With PBEsol, we obtain for a Ta_Hf center in t-hafnium oxide (+0.5% (001) epitaxial strain, dopant fraction 1/8) a lattice constant a of 3.570 Å, a lattice constant c of 5.087 Å, a mean distance from the doped site to its 4 nearest neighbours of 2.006 Å and a change in volume per atom of -0.649 %.

Calculations on Ga6P5As in P3m1, No. 156 with PBE+D3 yield a computed widest gap near the Fermi level of 1.334 eV and a computed gap between filled and empty levels of 1.334 eV.